DFT results

| compound | space group | system | theory | remark | result |
|---|---|---|---|---|---|
| AsSeI | #31 | - | r²SCAN | - | net magnetization 0.00 μ_B/atom |
| Li3Zn3Sb2As | #44 | - | a calculation of effective masses (r²SCAN on HSE06's structure, without spin-orbit coupling) | - | direction-averaged hole mass 0.25 m₀; electron density-of-states effective mass 0.10 m₀; smallest principal value of the conduction-band effective mass tensor 0.10 m₀; largest principal value of the conduction-band effective mass tensor 0.11 m₀; energy separation to the next conduction band at the CBM 1.06 eV; hole density-of-states effective mass 0.45 m₀ |
| KNi2As2 | I4/mmm | - | GGA-PBEsol | - | crystal density 5.29 g/cc; D(EF) 0.62 per eV per atom |
| SrIrN | #123 | - | r²SCAN, from the optical spectrum | - | plasma frequency of the conduction electrons 5.94 eV |
| ScGa3Al2 | #164 | - | r²SCAN, from the optical spectrum | - | plasma frequency of the conduction electrons 4.49 eV |
| LaBi2Te3I3 | P31m | - | HSE06 with spin-orbit coupling | - | HSE06 band gap including spin-orbit coupling 1.37 eV; difference between the minimum direct gap and the fundamental gap (HSE06+SOC) 0.05 eV |
| potassium metatitanate | #63 | - | HSE | without LO-TO splitting | maximum zone-center phonon frequency (no LO-TO splitting) 836 cm^-1 |
| Li2CeBr2Cl4 | #12 | ISPIN = 1 | r²SCAN+rVV10 | - | volume 24.6 Å³/atom |